1. ordered Sc0.25In0.25Al0.5N (Pm, No. 6), neutral V_N center (next to 1 Al, 2 In and 1 Sc), calculated in a cell of 32 atoms: DFT-PBE average outward displacement of the defect's nearest neighbors 0.013 Å, maximum atomic displacement in the host lattice 0.432 Å
2. Ga2TeSe (P-6m2), neutral Ga-on-Te antisite, 32-atom cell: PBE+D3(BJ) average outward displacement of the defect's nearest neighbors 0.059 Å, maximum atomic displacement in the host lattice 0.100 Å
3. ordered AlTe0.5Se0.25S0.25 (P3m1, No. 156), neutral Se_S center, calculated in a cell of 32 atoms: PBE+D3(BJ) average outward displacement of the defect's nearest neighbors 0.063 Å, maximum atomic displacement in the host lattice 0.063 Å
4. HfTi5C3N3 (Pm, No. 6), neutral V_C center (site 2 of 3), calculated in a cell of 24 atoms: DFT-PBE average outward displacement of the defect's nearest neighbors 0.073 Å, maximum atomic displacement in the host lattice 0.115 Å
5. ordered In0.5Ga0.5N (P3m1, No. 156), neutral V_Ga center (site 1 of 2), calculated in a cell of 32 atoms: DFT-PBEsol average outward displacement of the defect's nearest neighbors 0.248 Å, maximum atomic displacement in the host lattice 0.264 Å
6. Bi3Sb3Te4Se2 (P3m1, No. 156), neutral V_Sb center (site 1 of 3), calculated in a cell of 36 atoms: PBE+D3(BJ) average outward displacement of the defect's nearest neighbors 0.082 Å, maximum atomic displacement in the host lattice 0.220 Å
7. A15 Mo3Ga (Pm-3n), neutral Ga vacancy, 32-atom cell: DFT-PBEsol average outward displacement of the defect's nearest neighbors -0.050 Å, maximum atomic displacement in the host lattice 0.051 Å
8. Ga3YN4 (P-43m, No. 215), neutral Ga_Y center, calculated in a cell of 32 atoms: DFT-PBEsol average outward displacement of the defect's nearest neighbors -0.205 Å, maximum atomic displacement in the host lattice 0.205 Å
9. Cd6S3Se2Te (Cm, No. 8), neutral V_S center (site 1 of 3), calculated in a cell of 36 atoms: DFT (LDA) average outward displacement of the defect's nearest neighbors -0.182 Å, maximum atomic displacement in the host lattice 0.794 Å
10. CdHg2Te3 (P3m1), neutral Cd-on-Te antisite (next to 4 Hg), 24-atom cell: DFT-PBEsol average outward displacement of the defect's nearest neighbors -0.001 Å, maximum atomic displacement in the host lattice 0.390 Å
11. perovskite KNiF3 (Pm-3m, No. 221), neutral V_Ni center, calculated in a cell of 40 atoms: DFT-r2SCAN average outward displacement of the defect's nearest neighbors 0.193 Å, maximum atomic displacement in the host lattice 0.193 Å
12. NbWAl6 (P4/mmm, No. 123), neutral V_Nb center, calculated in a cell of 32 atoms: DFT-PBEsol average outward displacement of the defect's nearest neighbors -0.048 Å, maximum atomic displacement in the host lattice 0.139 Å
13. ordered Ta0.5Nb0.5N (P-6m2, No. 187), neutral V_N center, calculated in a cell of 36 atoms: DFT-PBE average outward displacement of the defect's nearest neighbors 0.011 Å, maximum atomic displacement in the host lattice 0.014 Å
14. SrPt2 (Fd-3m, No. 227), neutral V_Pt center, calculated in a cell of 24 atoms: DFT-r2SCAN average outward displacement of the defect's nearest neighbors 0.033 Å, maximum atomic displacement in the host lattice 0.075 Å
15. Zn2SSe (P3m1), neutral Zn vacancy (next to 1 S and 3 Se), under -3% of biaxial strain in the (0001) plane, 36-atom cell: DFT-PBE average outward displacement of the defect's nearest neighbors -0.193 Å, maximum atomic displacement in the host lattice 0.239 Å
16. TiW2 (Cmmm, No. 65), neutral V_W center (site 3 of 3), calculated in a cell of 36 atoms: DFT-PBE average outward displacement of the defect's nearest neighbors -0.069 Å, maximum atomic displacement in the host lattice 0.102 Å